First-principles data

At the rev-vdW-DF2 level, WOCl4 adsorbed on bare Rh(111) (coverage 1.01 per nm², intact) (remark: partly dissociated, with a bond stretched by over 18%; at best metastable, as a reacted form is lower in r2SCAN+rVV10) shows a length of the shortest adsorbate-to-surface W-Rh bond of 2.47 Å.